Computed values

When an In atom (bonded to 5 O; 1.83 Å from the defect) at an O vacancy (charge +2; the missing O was bonded to 3 In and 1 Zn; nearest metals In at 1.8 Å, Zn at 2.2 Å, In at 2.4 Å, In at 2.6 Å and Zn at 3.3 Å) in melt-quenched amorphous InGaZnO4 (quench rate 270 K/ps) is calculated with r²SCAN (remark: such values missed their lab check, which had only other elements; a learned potential made the glass; includes a lasting rearrangement of the glass), the quadrupole coupling C_Q of ¹¹⁵In is 216 MHz and the field-gradient asymmetry η is 0.88.